Calculated properties

Crystal  Symmetry  Method  Remark  net magnetization [μB/atom]
TaFeSi  Pnma  r2SCAN+rVV10  -  0.0
Cd16Zn7SnSe16S8  No. 6  HSEsol  -  0.0
perovskite TbRhO3  -  r²SCAN  4f moments left out  0.0
Sc3SeS2  C2/m  r2SCAN+rVV10  -  0.0
MnZr7Mo8O32  No. 1  HSE  the magnetic order is undecided  0.2
Nb2Te3  No. 12  r2SCAN+rVV10  -  0.0
V3Zn  No. 223  OFR2  -  0.0
pucherite (BiVO4)  -  r²SCAN  -  0.0
YAu  No. 63  r2SCAN+rVV10  -  0.0
CuCdInSe3  No. 122  r2SCAN+rVV10  -  0.0
MgFe3Cr8O16  No. 115  HSE  the magnetic order is undecided  0.0
BiCd24Be7Se32  No. 215  GGA-PBEsol  -  0.0
Cu2MnTe2  No. 216  r2SCAN+rVV10  -  0.0
Ba4SnSiS8  No. 26  r2SCAN+rVV10  -  0.0
Al7ZrTi8N16  No. 2  r²SCAN  -  0.0
CaPd2In7  I4/mmm  r²SCAN  -  0.0
Rb2Sc2B2TeO10  No. 14  r²SCAN  -  0.0
Ag4BiZn7In4Te16  No. 82  HSEsol  -  0.0
Hf3Al2N  No. 213  r²SCAN  the magnetic order is undecided  0.1
KCrO2  No. 194  r2SCAN+U  -  0.0
Cu8Ga7RhO16  P1  r²SCAN  the magnetic order is undecided  0.1
InGa2AlO6  No. 33  HSE  -  0.0
mu-Nb6Co7  R-3m  r²SCAN  the magnetic order is undecided  0.0
HfMoN2  No. 62  HSE  -  0.0